DFT results

According to HSE, SrLaCoO4 (Cmcm) has a theoretical VBM–CBM gap of 2.56 eV.